Calculated properties

When a Zn atom (bonded to 3 O; to 4 O without the defect; 3.34 Å from the defect) at an O vacancy holding one H (charge +1; as H on metal; the missing O was bonded to 1 Ga and 3 Zn; nearest metals Zn at 1.7 Å, Zn at 2.3 Å, Zn at 2.5 Å, Zn at 2.6 Å and Ga at 3.3 Å) in a-GaZnO (Ga:Zn = 1:2) is calculated with DFT-r2SCAN (remark: not checked against measurements; a learned potential made the glass; includes a lasting rearrangement of the glass; without the cell's charged background, about 0.2 eV higher per unit of positive charge; with the core hole its sign may differ), the Zn 1s BE shift (initial state only) vs. mean Zn BE of the defect-free film is 0.25 eV and the defect-induced initial-state shift in the Zn 1s binding energy of the same atom is 0.79 eV.
We ran DFT-r2SCAN on a Zn atom (bonded to 4 O; to 5 O without the defect; 2.04 Å from the defect) at an O vacancy (charge 0; the missing O was bonded to 1 In and 3 Zn; nearest metals In at 1.4 Å, Zn at 1.9 Å, Zn at 2.0 Å, Zn at 2.2 Å and Zn at 3.2 Å) in a-InGaZnO (In:Ga:Zn = 2:1:3) (remark: not checked against measurements; a learned potential made the glass; with the core hole its sign may differ) and found that its Zn 1s BE shift (initial state only) vs. mean Zn BE of the defect-free film is 0.46 eV and its defect-induced initial-state shift in the Zn 1s binding energy of the same atom is 0.68 eV.